Simulation summary

compound; case; functional; remark; result
α-cristobalite SiO2(101) surface with a single-silanol density of 4.9 nm⁻²; "reaction O-WF5* + GeH4 → O-WHF4* + GeH3F (ligand swap with a co-reactant; following O-H* + WF6 → O-WF5* + HF; the grafted W is bonded to one O of the surface), slab model with a 1.63 nm² lateral cell"; transition-state theory on r2SCAN+rVV10; "not checked against measurements; the products lie above the transition state"; "log₁₀ of the rate of crossing the barrier from the gas, per free site, in s⁻¹, at p = 1 Torr and T = 100 °C -13.7; log₁₀ of the rate of crossing the barrier from the gas, per free site, in s⁻¹, at p = 1 Torr and T = 200 °C -10.4; log₁₀ of the rate of crossing the barrier from the gas, per free site, in s⁻¹, at p = 1 Torr and T = 300 °C -8.3; log₁₀ of the rate of crossing the barrier from the gas, per free site, in s⁻¹, at p = 1 Torr and T = 400 °C -6.8; common logarithm of the rate constant in s⁻¹ for the adsorbed reactant to cross the barrier at 100 °C -7.3; common logarithm of the rate constant in s⁻¹ for the adsorbed reactant to cross the barrier at 200 °C -3.5"
(2×1)-reconstructed Si(001) slab with the remaining surface sites capped by Cl atoms; reaction PCl3(g) → PCl2* + Cl* (dissociative adsorption) at the two atoms of one dimer (bare Si and bare Si), simulation box cross-sectional area: 2.36 nm2; transition-state theory on HSE06-D3(BJ)//r2SCAN+rVV10; r2SCAN+rVV10 missed its lab check on barriers; "base-10 logarithm of the forward reaction rate (s⁻¹ per vacant site) for the gaseous reactant at 1 Torr and 1000 °C 4.4; lg(k/s⁻¹) for passage over the barrier from the adsorbed state at 400 °C 11.4; lg(k/s⁻¹) for passage over the barrier from the adsorbed state at 600 °C 11.9; lg(k/s⁻¹) for passage over the barrier from the adsorbed state at 800 °C 12.1; lg(k/s⁻¹) for passage over the barrier from the adsorbed state at 1000 °C 12.3"